{"formula": "initially bare β-Si3N4(10-10), after adsorbing 3.0 Cl per nm²", "case": "1.32 nm² cell", "xc": "RPBE//r2SCAN+rVV10", "remark": "a rebuilt layer, which a real surface needn't reach", "modification-induced vacuum level shift, measured against the potential deep inside the slab [eV]": -0.02}
{"formula": "HF/hydroxylated In2O3(111) (bixbyite, 3.4 HF per nm² adsorbed on a surface with 3.4 bridging OH per nm²)", "case": "1.78 nm² cell", "xc": "r2SCAN+rVV10", "remark": "a rebuilt layer, which a real surface needn't reach", "modification-induced vacuum level shift, measured against the potential deep inside the slab [eV]": 1.58}
{"formula": "initially clean rutile TiO2(110) with 1.7 adsorbed HF molecules per nm²", "case": "1.15 nm² cell", "xc": "HSE06//r2SCAN+rVV10", "remark": "a rebuilt layer, which a real surface needn't reach; sensitive to the slab's thickness", "modification-induced vacuum level shift, measured against the potential deep inside the slab [eV]": 0.03}
{"formula": "initially bare wurtzite ZnO(10-10) after substitution of 4.5 O/nm² by S", "case": "1.34 nm² cell", "xc": "r2SCAN+rVV10", "modification-induced vacuum level shift, measured against the potential deep inside the slab [eV]": 0.69}
{"formula": "aminated m-HfO2(001) (initially 3.8 μ-NH2 nm⁻² and 3.8 μ-OH nm⁻²) at an adsorbed HCl coverage of 7.6 nm⁻²", "case": "1.05 nm² cell", "xc": "r2SCAN+rVV10", "remark": "a rebuilt layer, which a real surface needn't reach; the starting surface has a lower form", "modification-induced vacuum level shift, measured against the potential deep inside the slab [eV]": 0.51}
{"formula": "silicon (100) surface, initially bare with p(2×2) buckled dimers, after adsorption of 0.8 × 10¹⁴ HF molecules/cm²", "case": "1.18 nm² cell", "xc": "HSE06//r2SCAN+rVV10", "remark": "r2SCAN+rVV10 missed its lab check on level shifts", "modification-induced vacuum level shift, measured against the potential deep inside the slab [eV]": 0.12}
{"formula": "MoS2 nanosheet one layer thick, carrying 0.7 O adatoms per square nanometre", "case": "1.40 nm² cell", "xc": "RPBE//r2SCAN+rVV10", "modification-induced vacuum level shift, measured against the potential deep inside the slab [eV]": 0.27}
{"formula": "Br-substituted m-ZrO2(-111), initially bare, with 6.8 O per nm² removed and 2 Br added for each", "case": "1.33 nm² cell", "xc": "rev-vdW-DF2//r2SCAN+rVV10", "remark": "a rebuilt layer, which a real surface needn't reach", "modification-induced vacuum level shift, measured against the potential deep inside the slab [eV]": 1.21}
{"formula": "hydroxylated β-Ga2O3(010) (initially 5.8 terminal and 5.8 bridging OH/nm²) with 5.8 OH/nm² replaced by F", "case": "1.37 nm² cell", "xc": "HSE06//r2SCAN+rVV10", "modification-induced vacuum level shift, measured against the potential deep inside the slab [eV]": 1.47}
{"formula": "F-substituted α-MoO3(010) (initially bare, 10.8 O replaced per nm², 2 F per replaced O)", "case": "1.29 nm² cell", "xc": "rev-vdW-DF2//r2SCAN+rVV10", "remark": "a rebuilt layer, which a real surface needn't reach; the slab may be too thin", "modification-induced vacuum level shift, measured against the potential deep inside the slab [eV]": -1.39}
{"formula": "dimerized Si0.5Ge0.5(100) (2×1) with one Cl at each end of every dimer, after O adsorption at an areal density of 3.3 atoms per nm²", "case": "1.23 nm² cell", "xc": "r2SCAN+rVV10", "remark": "a rebuilt layer, which a real surface needn't reach; one random arrangement of the alloy; this method missed its lab check on level shifts", "modification-induced vacuum level shift, measured against the potential deep inside the slab [eV]": 0.00}
{"formula": "AlN(10-10), with one NH2 on each top Al and one H on each top N, after adsorbing 4.3 HF per nm²", "case": "0.93 nm² cell", "xc": "RPBE//r2SCAN+rVV10", "modification-induced vacuum level shift, measured against the potential deep inside the slab [eV]": -0.32}
{"formula": "rearranged hydroxylated hexagonal La2O3(0001) surface with OH groups, after substitution of Br for 0.8 OH per nm²", "case": "1.20 nm² cell", "xc": "RPBE//r2SCAN+rVV10", "modification-induced vacuum level shift, measured against the potential deep inside the slab [eV]": 0.39}
{"formula": "hydroxylated rutile SnO2(110), with 4.7 terminal OH and 4.7 bridging OH per nm², after replacing 4.7 OH per nm² by F", "case": "1.29 nm² cell", "xc": "HSE06//r2SCAN+rVV10", "remark": "sensitive to the slab's thickness", "modification-induced vacuum level shift, measured against the potential deep inside the slab [eV]": 1.16}
{"formula": "clean InP(110) surface after uptake of 4.1 F atoms/nm²", "case": "1.47 nm² cell", "xc": "HSE06//r2SCAN+rVV10", "remark": "a rebuilt layer, which a real surface needn't reach; r2SCAN+rVV10 missed its lab check on level shifts", "modification-induced vacuum level shift, measured against the potential deep inside the slab [eV]": 0.08}
{"formula": "HF-dosed SiO2 (101) surface (α-cristobalite, initially 4.9 ≡Si-OH per nm², all single silanols) after adsorption of 2.5 HF per nm²", "case": "1.63 nm² cell", "xc": "RPBE//r2SCAN+rVV10", "modification-induced vacuum level shift, measured against the potential deep inside the slab [eV]": 0.51}
{"formula": "fluorinated MgO(111) surface (13.1 bridging F/nm²) after substitution of 6.6 O/nm² with 2 F per O", "case": "0.92 nm² cell", "xc": "rev-vdW-DF2//r2SCAN+rVV10", "remark": "a rebuilt layer, which a real surface needn't reach", "modification-induced vacuum level shift, measured against the potential deep inside the slab [eV]": 0.52}
{"formula": "initially bare a-InGaZnO4 after replacement of 3.4 O/nm² with Cl (2 Cl per O replaced)", "case": "1.16 nm² cell", "xc": "rev-vdW-DF2//r2SCAN+rVV10", "remark": "a rebuilt layer, which a real surface needn't reach; one patch of a glass that a learned potential made", "modification-induced vacuum level shift, measured against the potential deep inside the slab [eV]": 0.41}
{"formula": "initially bare amorphous Al2O3 surface at an adsorbed HCl coverage of 2.7 nm⁻²", "case": "1.11 nm² cell", "xc": "rev-vdW-DF2//r2SCAN+rVV10", "remark": "a rebuilt layer, which a real surface needn't reach; one patch of a glass that a learned potential made", "modification-induced vacuum level shift, measured against the potential deep inside the slab [eV]": 0.04}